Simulation summary

At the HSEsol level, a thin film exposing the (11-20) face of HgZn2S3 (film thickness ~8 Å, plane indexed on the ordered lattice, Te replacing the outermost S atoms) shows a calculated band gap of 2.61 eV. At the PBEsol+DMFT level, MoVC2 (P-3m1) shows a calculated band gap of 0.00 eV. According to r2SCAN meta-GGA, Ni5CuAl4(101) (P4/mmm) (t_film = 11.3 Å) has a calculated band gap of 0.00 eV. According to r2SCAN meta-GGA, VMoMnFeAl (R3m) has a calculated band gap of 0.00 eV.